Simulation summary

Compound; Symmetry; Functional; Shear modulus [GPa]; Young's modulus [GPa]
Cr3MoO6; R3; r2SCAN+U; 103; 268
FeSn4; P4/mmm; r²SCAN; 37; 91
Mg3Ga2Se6; C2; r²SCAN; 18; 48
Tl2CdGeTe4; I-42m; r2SCAN+rVV10; 13; 35
Ba3Pt2; R-3; r²SCAN; 12; 33
CsAlF4; P-62m; r²SCAN; 24; 60
VAs6O12; R-3; r²SCAN; 15; 36
IrBi2; P21/c; r²SCAN; 56; 141
SrCa5O6; C2/m; r²SCAN; 76; 186
RbCa(CO3)F; P-62m; r²SCAN; 26; 67
LiCd2InSe4; Cm; r²SCAN; 15; 39
LiBSe2; I-42d; r2SCAN+rVV10; 31; 80
Sr3PrMn2O8; Amm2; r²SCAN; 80; 204
Tm3S4; Cmmm; r2SCAN+rVV10; 52; 128
Ag2Au3Zn3; Immm; GGA-PBEsol; 28; 78
BaAuGa; P213; r²SCAN; 17; 47
Li2ZrO3; C2/m; r²SCAN; 45; 117
L12 Ni3Ge; -; r²SCAN; 99; 257
Cu2SnTeSe2; Imm2; r²SCAN; 25; 65
GeP2Se6; R3; r2SCAN+rVV10; 16; 39
La5In2Te2; Cmce; r2SCAN+rVV10; 21; 54
O3-type NaCrS2; -; r²SCAN; 43; 107
Y2Zn2Te; P-6m2; r2SCAN+rVV10; 38; 97
Ca2HgTl; Fm-3m; r²SCAN; 21; 53
SrCuScTe3; Cmcm; r²SCAN; 19; 49
Rb3In2Sb2; Immm; r2SCAN+rVV10; 10; 25
BaPt5Ge2; Immm; r²SCAN; 57; 150
MgScAlO4; R3m; r²SCAN; 81; 211
La3InC; Pm-3m; GGA-PBEsol; 36; 90
ZrSiSe; P4/nmm; r2SCAN+rVV10; 73; 179
NiPtO2; R-3m; r²SCAN; 83; 222
Na8Ag3; R-3m; r2SCAN+rVV10; 5; 14